DFT results

Formula  Case  Functional  Remark  Result
α-cristobalite SiO₂(101) slab with single (Q3) silanols at a coverage of 4.9 nm⁻²  N atom (in C9H27N3Sn; bonded to H, 2 C and Sn) of reacted Sn(iPr)(NMe2)3 (turned into C9H27N3Sn (with H2 from the slab, on O)), θ = 0.61 nm⁻²  r2SCAN ΔSCF on r2SCAN+rVV10 geometries  its lab check passed, but had no case like this; other products may be lower  N 1s core ionization energy (relative to the vacuum level of the surface with no adsorbate, calibrated using one experimental peak) 406.28 eV
NH₂/NH-terminated β-Si₃N₄(0001) with 6.0 NH₂ nm⁻² and 6.0 NH nm⁻²  surface N atom (bonded to 2 Si, and to Al of the adsorbate; 1.4 Å below the adsorbate-free surface's top heavy atom) beside the adsorbed product of the step N-H* + AlMe2(OiPr) → N-AlMe(OiPr)* + CH4, θ = 0.67 nm⁻²  PBEsol ΔSCF on r2SCAN+rVV10 geometries  its lab check passed, but had no case like this; the product may have lower forms  N 1s core ionization energy (relative to the vacuum level of the surface with no adsorbate, calibrated using one experimental peak) 400.09 eV; N 1s relative binding energy (substrate line set to zero) -0.46 eV